Computed values

Calculations on ZrHfCa₂O₆ (space group P4/mmm) with DFT-PBEsol (remark: without LO-TO splitting) yield a highest phonon wavenumber at q = 0 (without LO–TO splitting) of 832 cm-1.

With DFT-PBEsol, we obtain for ZnSe (space group F4̄3m) (fixed ZnS cell) a static εr of 8.8. Measurements on unstrained ZnSe (zincblende, F-43m) find a static permittivity of 9.2.

With LAK, we obtain for SrCaCu2Se4 (space group P4/mmm) (remark: doubtful: it includes the strain energy of another functional's geometry) a formation energy from the elements of -1.05 eV per atom.

With DFT (r2SCAN), we obtain for Si₂SeCTe₅ (space group P3m1) a density of states within about 0.2 eV of the Fermi energy of 0.118 states/eV per atom.

With MACE-MPA-0 (machine-learned potential), we obtain for Ni₃CoGeSi₃ (space group Pm) (under biaxial strain of +2% in the (001) plane) a V/N of 12.6 A^3/atom.

With DFT (LDA), we obtain for In₅BP₆ (space group Cm) a calculated energy band gap of 0.51 eV.

Calculations on Al₂PAs (space group R3m) (under biaxial strain of +4.5% in the (0001) plane) with GFN1-xTB (tight binding) yield an energy relative to the unstrained structure of 35.22 meV per atom and a direction-averaged in-plane stress σip (positive for tension) of 5.414 GPa.

With DFT-PBE, we obtain for β-PbO₂ a formation energy from the elements of -0.83 eV per atom. When it is measured, the formation enthalpy is -277.4 kJ/mol (tetragonal, 298 K).

Calculations on rock-salt CsCl (space group Fm3̄m) with DFT-PBE yield a mass per unit volume of 3.155 g/cc, a mean NN distance of 3.538 Å, a unit-cell edge length a of 7.077 Å and an average Cs-site bond length (6 nearest neighbors) of 3.538 Å. In experiments on CsCl (Fm-3m), the density is 3.23 g/cm³ (halite type, high-temperature phase) and a = 6.94 Å (β, NaCl type).

With mBJ, we obtain for Mg3Y2As4 (space group P-43m) (+0.75% biaxial strain in the (001) plane) an electron band mass of 0.51 m_0.

With AM05, we obtain for FeNaO₂ (space group C2/m) a maximum site-projected spin moment of 3.781 Bohr magnetons. Measurements on FeNaO2 (β, Pna21) find an ordered moment of 4.2 μB (for Fe, 290 K).

Calculations on B2 ZnGd (at p = 4 GPa) with DFT-PBE (remark: doubtful) yield a density of states within about 0.2 eV of the Fermi energy of 0.925 states/eV per atom and an average vF of 3.479 10⁵ m/s.

Calculations on Sn₂Co₃Mn₃ (space group P4̄m2) (under biaxial strain of -0.8% in the (001) plane) with DFT-PBEsol yield a density of states within about 0.2 eV of the Fermi energy of 1.099 states/eV per atom, a spin polarization ratio near the Fermi energy of -52.22 %, a maximum site-projected spin moment of 2.977 Bohr magnetons, an energy relative to the unstrained structure of 1.143 meV per atom and a direction-averaged in-plane stress σip (positive for tension) of -1.585 GPa.

With SevenNet-0 (machine-learned potential), we obtain for SnSb₇ (space group R3m) (under uniaxial strain of -0.5% in the [112̄0] direction) an energy relative to the unstrained structure of 0.105 meV per atom and a σ (uniaxial, tension positive) of -0.206 GPa.

Calculations on HfSSe (space group P3m1) with GW (G₀W₀@PBE) yield a calculated lowest direct band-gap energy E_dir of 2.397 eV.

With DFT-PBE, we obtain for NbAlPb₂O₆ (space group P4/mmm) a formation energy from the elements of -2.12 eV per atom.